According to r2SCAN+rVV10, the band of the Si-O stretch of OH bonded to Hf and Si (one mode per cell) at the reacting site after the step Ta-O-H* + HfCl4 → Ta-O-HfCl3* + HCl (earlier: TaCl5 binds at O-H and loses Cl as HCl, then H2O replaces the grafted group's Cl with OH, releasing HCl (four times)) on α-cristobalite SiO2(101) with 4.9 single silanols per nm² (1.6 nm² cell) (remark: the product may have lower forms) has a mean length of the stretching bonds of 1.666 Å and a Cartesian force constant between the bond's two atoms (along the bond) of 20.2 eV/Å².